## transformation of H$_{2}$O$_{2}$ plus Si(OH)$_{3}$(AsH$_{2}$) into H$_{2}$O plus Si(OH)$_{3}$(OAsH$_{2}$) under aqueous conditions, in pure water, 1 M undissociated molecules, continuum solvation only
r2SCAN-D4/SMD//B3LYP-D4 results
remark: checked against only a few measurements
ΔG at 25 °C: -385.4 kJ/mol